Simulation summary

* TlLuF6 (P-6): DD-r2SCANH with spin-orbit coupling E_g^dir − E_g (DD-r2SCANH) 0.03 eV
* ZnGaSbTe (R3m): HSE06 calculated band gap 1.18 eV
* CrAsS (Pca21): r²SCAN net spin moment 1.00 Bohr magnetons per atom
* CsMgH3 (Pm-3m), start: HSE06: derived from G0W0 from HSE06 ΔE_g (G₀W₀ − HSE06) 1.48 eV